Calculated properties

| formula | space group | functional | result |
|---|---|---|---|
| Sc-Au-Zn compound Sc2Au2Zn | P4/mbm, tetragonal | r2SCAN meta-GGA | bare Drude plasma energy 4.60 eV; smallest eigenvalue of the unscreened plasma frequency tensor 3.96 eV; lowest plasmon energy ħω_pl 12.48 eV; localized surface plasmon resonance quality factor −ε1/ε2 at 633 nm 0.22; solar absorptance αs (opaque) 38 %; T_lum (film thickness 10 nm) 29 % |
| IrB | Cmcm | r2SCAN meta-GGA | bare Drude plasma energy 3.68 eV; smallest eigenvalue of the unscreened plasma frequency tensor 2.87 eV; solar absorptance αs (opaque) 54 %; T_lum (film thickness 10 nm) 23 %; energy width ΔE of the hyperbolic window 0.00 eV; absorptive part ε2 of the interband dielectric function averaged from 800 to 2500 nm 7.4 |
| Rh-Ir-Pt compound Rh6IrPt5 | Immm, orthorhombic | r2SCAN meta-GGA | bare Drude plasma energy 6.58 eV; smallest eigenvalue of the unscreened plasma frequency tensor 6.44 eV; localized surface plasmon resonance quality factor −ε1/ε2 at 633 nm 1.1; solar absorptance αs (opaque) 17 %; T_lum (film thickness 10 nm) 12 %; energy width ΔE of the hyperbolic window 0.00 eV |
| Ba3Ge2Te6 | I4/mmm | r²SCAN+rVV10 | bare Drude plasma energy 3.24 eV; smallest eigenvalue of the unscreened plasma frequency tensor 0.52 eV; lowest plasmon energy ħω_pl 12.67 eV; solar absorptance αs (opaque) 67 %; T_lum (film thickness 10 nm) 67 %; energy width ΔE of the hyperbolic window 0.72 eV |